Calculated properties

When intermetallic MgScGa(100) surface (Pnma) (13.0 Å film) is calculated with TM, the work function φ is 2.95 eV.

When intermetallic LaPt3Al2(110) surface (Cmcm) (19.0 Å film) is calculated with r²SCAN, the work function φ is 3.68 eV.

When the (010) surface plane of yttrium scandium aluminum nitride Y3Sc2AlN6 (C2/m) (4.9 Å film) is calculated with r2SCAN+rVV10, the work function φ is 2.77 eV.

We ran r²SCAN on intermetallic LaAg5Zn7(100) surface (C2) (9.1 Å film) and found that its work function φ is 4.11 eV.

We ran HSE06 on intermetallic FeGaAl(100) surface (I4mm) (12.1 Å film) (remark: doubtful) and found that its work function φ is 4.13 eV.

When a film with its surfaces parallel to the (110) planes of intermetallic BaCd (about 9 Å thick, with Ca for the outermost Ba) is calculated with HSE06, the work function φ is 3.05 eV.

When a (100) film of Au3Ag8 (about 9 Å thick ({510} on the underlying cubic axes), with Cu for the outermost Ag) is calculated with HSE06, the work function φ is 4.26 eV.

We ran HLE17 on intermetallic W3MoCr2(110) surface (P4/mmm) (8.6 Å film) and found that its work function φ is 5.09 eV.